Computed values

| Formula | Case | Method | Remark | Shortest bond from adsorbate O to surface Hf [Å] | Largest change in O-O bond length on adsorption [Å] |
|---|---|---|---|---|---|
| O₂ on an aminated monoclinic HfO₂(001) slab with 3.8 bridging NH₂ and 3.8 bridging OH per nm² | non-dissociative adsorption, θ = 0.95 nm⁻² | r2SCAN+rVV10 | the surface is metastable, as it has a lower form | 2.99 | 0.000 |